DFT results

With r²SCAN, we obtain for Ba3Ag2Ga2 in C2/m a computed bandgap of 0.00 eV.
Calculations on C9H18N4O2 in P-1 with HSE yield a computed bandgap of 5.51 eV.
With HSE, we obtain for Ba2SmSbO6 in Fm-3m (remark: 4f levels left out) a computed bandgap of 5.71 eV.
With HSE, we obtain for Na2TlCl5 in Cmcm a computed bandgap of 2.64 eV.
With r²SCAN, we obtain for KRaCuF6 in P312 a computed bandgap of 2.32 eV.
With HSE, we obtain for Ba2Au2AsP in P-6m2 a computed bandgap of 0.00 eV.
With r2SCAN+rVV10, we obtain for C19H14N2O4 in P-1 a computed bandgap of 1.51 eV.
Calculations on C14H21N3OS in P-1 with HSE yield a computed bandgap of 4.87 eV.